Calculated properties

PBE run on ScIr3B2 (space group P6/mmm) finished: density = 13.64 g/cm³, energy above competing phases = 3 meV/atom, cohesive energy = 7.05 eV/atom, states at Fermi level = 0.17 per eV per atom
PBE run on Be₄AlPS₄ (space group No. 44) finished: density = 2.34 g/cm³, energy above competing phases = 59 meV/atom, cohesive energy = 4.33 eV/atom
PBE run on U3As4 (space group R-3m) finished: density = 9.13 g/cm³, energy above competing phases = 319 meV/atom, cohesive energy = 4.83 eV/atom, states at Fermi level = 0.87 per eV per atom
PBE run on ZnP2O6 (space group C2/c) finished: density = 3.40 g/cm³, energy above competing phases = 14 meV/atom, cohesive energy = 4.97 eV/atom; vs lab value: ZnP2O6 (amorphous): density = 2.88 g/cm³ (melt-quenched glass)
r2SCAN run on Zr₂VH₆ (space group No. 139) finished: density = 5.30 g/cm³, cohesive energy = 3.84 eV/atom, states at Fermi level = 0.222 per eV per atom
r2SCAN run on LiMo₃C₂O₂ (space group No. 194) finished: density = 7.48 g/cm³, energy above competing phases = -30 meV/atom, cohesive energy = 6.07 eV/atom, states at Fermi level = 0.15 per eV per atom
r2SCAN run on sodium zinc orthosilicate (space group No. 121) finished: density = 3.45 g/cm³, cohesive energy = 4.72 eV/atom; vs lab value: Na2ZnSiO4 (Pc): density = 3.4 g/cm³ (single crystal)
r2SCAN run on PbBr2 (space group P-62m) finished: density = 6.83 g/cm³, cohesive energy = 2.85 eV/atom; vs lab value: PbBr2 (Pnma): density = 6.66 g/cm³ (298 K), cohesive energy = 166.3 kcal/mol
r2SCAN run on CsSmSn (space group No. 129) finished: density = 4.85 g/cm³
r2SCAN run on gallium(III) phosphate (space group No. 5) finished: density = 2.69 g/cm³, energy above competing phases = 28 meV/atom, cohesive energy = 5.22 eV/atom; vs lab value: GaPO4 (trigonal (quartz form), P3121): density = 3.54 g/cm³ (X-ray density)
r2SCAN+rVV10 run on CuRhP2S6 (space group P-31c) finished: density = 3.70 g/cm³, cohesive energy = 3.93 eV/atom
r2SCAN+rVV10 run on BaPtSb (space group No. 194) finished: density = 8.56 g/cm³, energy above competing phases = 7 meV/atom, cohesive energy = 4.78 eV/atom, states at Fermi level = 0.90 per eV per atom
r2SCAN run on Cs₃AuSn₄ (space group No. 59) finished: density = 5.06 g/cm³, energy above competing phases = -60 meV/atom, cohesive energy = 2.74 eV/atom
PBE run on BaCdGe (space group No. 62) finished: density = 6.18 g/cm³, energy above competing phases = -28 meV/atom, cohesive energy = 2.61 eV/atom, states at Fermi level = 0.069 per eV per atom
PBE run on TbTmF₆ (space group No. 225) finished: density = 4.43 g/cm³, energy above competing phases = 6 meV/atom
r2SCAN run on Ti₂TcZn (space group No. 225) finished: density = 7.16 g/cm³, cohesive energy = 4.67 eV/atom, states at Fermi level = 0.64 per eV per atom
r2SCAN run on LiBa₂ReN₄ (space group No. 11) finished: density = 6.29 g/cm³, energy above competing phases = -134 meV/atom, cohesive energy = 5.05 eV/atom
r2SCAN+rVV10 run on Rb₂NiP₂ (space group No. 63) finished: density = 3.62 g/cm³, energy above competing phases = 236 meV/atom, cohesive energy = 3.06 eV/atom, states at Fermi level = 0.49 per eV per atom
r2SCAN+rVV10 run on K₂PdSb₂ (space group No. 63) finished: density = 4.67 g/cm³, energy above competing phases = 125 meV/atom, cohesive energy = 2.82 eV/atom, states at Fermi level = 0.40 per eV per atom
r2SCAN run on Li₂ZnB₂O₅ (space group No. 20) finished: density = 3.75 g/cm³, energy above competing phases = 37 meV/atom, cohesive energy = 5.46 eV/atom
r2SCAN+U+rVV10 run on tungsten trichloride (space group No. 193) finished: density = 4.77 g/cm³
PBE run on carborundum (space group No. 44) finished: density = 3.11 g/cm³, cohesive energy = 6.33 eV/atom; vs lab value: SiC (4-layer polytype, P63mc): density = 3.21 g/cm³ (ceramic, sintered, mixed 4H/6H, powder with 0.6 wt% O); SiC (phase not stated): cohesive energy = 283 kcal/mol (heat of vaporization)
r2SCAN run on C14 Laves phase KAu₂ finished: density = 10.51 g/cm³, energy above competing phases = -1 meV/atom, cohesive energy = 2.90 eV/atom, states at Fermi level = 0.23 per eV per atom
r2SCAN run on Ba₂Ir₃In (space group No. 166) finished: density = 12.26 g/cm³, energy above competing phases = 250 meV/atom, cohesive energy = 4.83 eV/atom, states at Fermi level = 0.49 per eV per atom
PBE run on Li₂LaReN₄ (space group No. 121) finished: density = 6.39 g/cm³, energy above competing phases = -64 meV/atom, cohesive energy = 5.37 eV/atom
PBE run on RhRu2Sb3S3 (space group Pc) finished: density = 7.40 g/cm³, cohesive energy = 4.50 eV/atom
r2SCAN run on FeVO3 (space group Pnma) finished: density = 4.75 g/cm³, energy above competing phases = 40 meV/atom, cohesive energy = 5.72 eV/atom
r2SCAN run on NaPd₃O₄ (space group No. 223) finished: density = 7.42 g/cm³, energy above competing phases = -56 meV/atom, cohesive energy = 3.98 eV/atom, states at Fermi level = 0.31 per eV per atom
r2SCAN+rVV10 run on KBa₂Te₃ (space group No. 12) finished: density = 4.66 g/cm³, energy above competing phases = 35 meV/atom, cohesive energy = 3.86 eV/atom
r2SCAN+rVV10 run on α-B2O3 (space group P3121) finished: density = 2.61 g/cm³, energy above competing phases = -1860 meV/atom, cohesive energy = 6.81 eV/atom; vs lab value: density = 2.56 g/cm³ (B2O3-I (hexagonal)), cohesive energy = 6.4718 eV per atom (hexagonal, 0 K)
r2SCAN+rVV10 run on Ag2HgP2 (space group Cmcm) finished: density = 7.45 g/cm³, cohesive energy = 2.83 eV/atom
r2SCAN+rVV10 run on RbOH·2H2O (space group P4mm) finished: density = 2.69 g/cm³, energy above competing phases = -16 meV/atom, cohesive energy = 3.60 eV/atom